DFT results

With r²SCAN, we obtain for Mo8P5 (space group Pm) a formation energy per atom of -0.52 eV per atom.